[rev-vdW-DF2] elementary step W(CH3)6* + * → W(CH3)5* + CH3* on tetragonal WSi2(112) with Si termination (remark: this method missed its lab check): forward barrier Ea,fwd, referenced to the adsorbed reactant = 0.11 eV, apparent activation barrier, referenced to the gas-phase reactant = -0.48 eV
[B2GP-PLYP-D3(BJ)//ωB97X-D3(BJ)] gaseous AuCl(PMe3), name: chloro(trimethylphosphine)gold (remark: not checked against measurements; the ion is at best metastable): vertical detachment energy of the anion (weakly bound fragments) = 2.60 eV
[r2SCAN ΔSCF on HSE06 geometries] HfSiO4/Si(001) interface, O atom (bonded to 2 Si at 1.64 Å with an angle of 142°; 4.1 Å from the defect's centre; 0.1 Å into the Si from the interface) at a Si dangling bond (backed by three Si) (charge +1; 1.0 Å into the Si from the interface) in a stack (remark: atoms' shifts narrowly missed their lab check; one small model of the interface; includes this model's interface dipole): ΔBE(O 1s) vs. the interior mean of defect-free amorphous HfSiO4 = -0.12 eV
[rev-vdW-DF2] adsorbed CH2CHOH on Mo(110): adsorption-induced change in zero-point energy = -0.03 eV, Bader net charge Q_ads = -0.75 e, adsorption-induced work function change at a coverage of one adsorbate per 1.12 nm² = -0.52 eV, highest harmonic vibrational frequency of the adsorbate = 3529 cm^-1
[DD-r2SCAN] monoclinic HfO2 in P21/c, S on O's site, on the O site with 3 Hf neighbours at a mean 2.08 Å, net spin 0 μB at charge +6 and 1 μB at charge +5, in a metastable form at charge +5 (remark: it has rearranged away from the named sites; the same atoms are lower as another defect; one charge is never the lowest (negative U); an unsure charge correction; the host also self-traps holes; such values missed their lab check): vertical photoluminescence energy for hole capture at charge +5 = 0.42 eV, Franck-Condon photoionization energy for hole release from charge +6 = 4.95 eV
[r2SCAN+rVV10//rev-vdW-DF2] HCl adsorbed on Cl-precovered Rh(111) with 4.0 Cl atoms per nm², lateral cell area: 1.01 nm² (remark: the same calculation in rev-vdW-DF2 missed its lab check on clean surfaces; an adsorbed state may be short-lived; the slab's lower magnetic state isn't used): adsorption energy, with more negative values meaning stronger binding = -0.45 eV, coverage-induced change in adsorption energy from the clean surface (positive if weaker) = -0.01 eV
[r²SCAN] β-gallium(III) oxide in C2/m, No. 12, C(O)-V(O) pair, charge 0, on the Ga site with 4 O at 1.84 to 1.87 Å, the O site with 3 Ga at 1.84 to 1.94 Å and the O site with 4 Ga at 1.87 to 2.07 Å, atom: C with 4 Ga at 1.92 to 1.96 Å, part of the defect: QTAIM atomic charge of C in the ground state = -1.48 e
[RPBE//rev-vdW-DF2] reaction Ir(CH2CHCH2)3* + H* → Ir(CH2CHCH2)2* + CH3CHCH2* on the Ir(111) surface (remark: only an estimate, as no saddle converged): Ea relative to separately adsorbed reactants = 0.87 eV
[RPBE//rev-vdW-DF2] the reaction Zn(C2H5)* + RuCl4* → Zn(C2H5)Cl* + RuCl3* on Ru(0001) (remark: DFT didn't follow the whole path; a reactant or product has no intact minimum): Ea relative to separately adsorbed reactants = 2.44 eV
[r2SCAN on r2SCAN+rVV10 geometries] Si(110) slab with every first-layer Si singly terminated by H, C atom (in CHF2; bonded to H and 2 F, and to Si of the surface) of reacted CF2 (turned into CHF2 (with H from the slab, on Si)), surface coverage 0.80 nm⁻² (remark: other products may be lower): Q_Bader of C (ground state) = 0.55 e, atoms-in-molecules (AIM) charge on C with the core vacancy present and its charge counted = -0.01 e, increase in the adsorbate's Bader electron population with the core hole (an overestimate of the charge transfer) = 0.33
[r2SCAN-D4//ωB97X-D3(BJ)] gas-phase ion-pair formation e⁻ + SiMe2(OSiH3) → SiMe(OSiH3)⁺ + CH3⁻ + e⁻ (remark: not checked against measurements): 0 K thermochemical limit for the reaction = 10.22 eV
[HSE06] ordered Hf0.5Zr0.5O2 in P-1, No. 2, point defect P(i), alloy with an ordered atomic arrangement (remark: a lower state may be missing; this method missed its lab check): most positive stable charge = 5 e, lowest stable net charge = -3 e